substitutional Ag replacing one Si atom at a depth of 5.1 Å beneath the Si-terminated C49-TiSi₂(021) surface (axes a < c < b) was studied in rev-vdW-DF2 (remark: the real surface would probably be partly covered by its own adatoms), where its z(Ag) − z(top atoms of clean surface) equals -5.11 Å, its deviation of the silver atom from the regular lattice position equals 0.04 Å, its Ag–Si nearest-neighbour distance equals 2.55 Å, its Ag–Ti nearest-neighbour distance equals 2.74 Å, its net Bader charge of Ag equals -0.61 e and its maximum host-atom displacement equals 0.14 Å.